The recoil ejection of GeCl from the surface of Si0.5Ge0.5(100) (2×1), H-capped on every dimer atom, with 6.5 nm⁻² of the H exchanged for Cl (center-of-mass impulse on GeCl along the outward normal, with its Ge atom 2.09 Å below the highest atom and 3 Ge-Si bonds to the substrate, cell area 1.22 nm², T = 0 K) was studied in r²SCAN (remark: Bader's method divides the host's own bonds unreliably), where its Bader partial charge on the recoil germanium atom before it is kicked equals 0.21 e and its avg. Bader charge (bonded Si neighbors, pre-kick) equals 0.48 e. Within r²SCAN, the recoil ejection of GeHCl2 from the surface of germanium (100) (clean p(2×2) asymmetric-dimer starting surface, HCl uptake 6.3 nm⁻²) (GeHCl2 recoiling as a unit along the outward normal, bound to the surface by 1 Ge–Ge bond, its Ge initially 1.80 Å below the uppermost atom, 1.28 nm² supercell at 0 K) (remark: Bader's method divides the host's own bonds unreliably) is found to have a Bader partial charge on the recoil germanium atom before it is kicked of 1.20 e and an avg. Bader charge (bonded Ge neighbors, pre-kick) of 0.46 e.